Calculated properties

hydroxylated monoclinic HfO2(001) surface (7.6 bridging OH/nm²), intact adsorbed BF3, coverage 0.95 per nm²
functional: r²SCAN on r²SCAN+rVV10 geometries
adsorption-induced vacuum level shift ΔE_vac (relative to the surface without adsorbate): 0.60 eV

(101)-oriented α-cristobalite SiO2 with a single-silanol surface concentration of 4.9 × 10¹⁴ cm⁻², adsorbed product of the step O-Co(C5H5)* + H2O2 → O-Co(OOH)* + CpH (earlier: CoCp2 binds at O-H and loses Cp as CpH), coverage 0.61 per nm²
functional: r²SCAN on r²SCAN+rVV10 geometries
remark: the product may have lower forms
adsorption-induced vacuum level shift ΔE_vac (relative to the surface without adsorbate): 0.15 eV